Within MACE-MPA-0 (machine-learned potential), Ni2Pd9Te in P4/mmm is found to have an elastic stiffness c44 of 60.16 GPa, a ν (Hill average) of 0.365, a polycrystalline longitudinal sound velocity of 4.306 km s⁻¹, a speed of sound (shear waves, polycrystal) of 1.986 km s⁻¹ and a Debye temperature from elastic constants of 268.7 K. Within PET-OMat-S (machine-learned potential), BGaSb2 in R3m is found to have an elastic stiffness c44 of 30.75 GPa, a ν (Hill average) of 0.261, a hardness (Vickers, empirical estimate) of 5.296 GPa, a polycrystalline longitudinal sound velocity of 4.382 km s⁻¹, a speed of sound (shear waves, polycrystal) of 2.491 km s⁻¹ and a Debye temperature from elastic constants of 286.6 K. InSc2Te in P63/mmc (keeping the Sc2InSe lattice) was studied in PET-OMat-S (machine-learned potential), where its elastic stiffness c44 equals 60.87 GPa, its ν (Hill average) equals 0.378, its polycrystalline longitudinal sound velocity equals 4.407 km s⁻¹, its speed of sound (shear waves, polycrystal) equals 1.949 km s⁻¹ and its Debye temperature from elastic constants equals 230.8 K. K5PtCuO2 in P4/mmm (on the lattice of K5PtAuO2) was studied in PBEsol, where its elastic stiffness c44 equals 7.90 GPa, its ν (Hill average) equals 0.276, its polycrystalline longitudinal sound velocity equals 3.566 km s⁻¹, its speed of sound (shear waves, polycrystal) equals 1.983 km s⁻¹ and its Debye temperature from elastic constants equals 216.5 K. perovskite-type CMn4 was studied in PBEsol (remark: doubtful), where its elastic stiffness c44 equals 130.1 GPa, its highest spin magnetic moment among all atomic sites equals 3.113 μ_B, its E_MAE (easy axis > 0) equals 0.000 meV per atom, its E_MCA/V (easy axis positive) equals 0.000 MJ/m³, its orbital magnetic moment of the most magnetic element equals 0.019 μ_B and its ν (Hill average) equals 0.208. Within PET-OMAD-S (machine-learned potential), InNbPt2 in P4/mmm is found to have an elastic stiffness c44 of 57.86 GPa, a ν (Hill average) of 0.367, a polycrystalline longitudinal sound velocity of 4.003 km s⁻¹, a speed of sound (shear waves, polycrystal) of 1.837 km s⁻¹ and a Debye temperature from elastic constants of 241.2 K. Within PBEsol, AsCdNaO4 in I-4 (keeping the NaZnAsO4 lattice) is found to have an elastic stiffness c44 of 18.59 GPa. CoMnSi2Zr in I-4m2 was studied in PBEsol, where its elastic stiffness c44 equals 101.6 GPa, its ν (Hill average) equals 0.338, its polycrystalline longitudinal sound velocity equals 6.580 km s⁻¹, its speed of sound (shear waves, polycrystal) equals 3.256 km s⁻¹ and its Debye temperature from elastic constants equals 456.0 K.